First-principles data

When PtNi2Si3 (R3m) is calculated with GGA-PBEsol, the E_form is -0.46 eV atom⁻¹.
We ran DFT-LDA on a (0001)-cut slab of Au2Pt3 (parent-cubic {111} orientation, thickness of about 12 Å, with replacement of the outermost platinum by nickel) and found that its work function is 5.27 eV.
We ran AM05 on Al4Cr3 (I4/mmm) and found that its average DOS within approximately ±0.2 eV of the Fermi level is 0.498 states/eV per atom, its electron spin polarization in an energy window around EF is -14.56 % and its maximum local spin moment is 1.920 μ_B.
We ran BLYP on the (001) surface of LaAgZn2 (Pnma) (15.3 Å film) and found that its average DOS within approximately ±0.2 eV of the Fermi level is 0.759 states/eV per atom.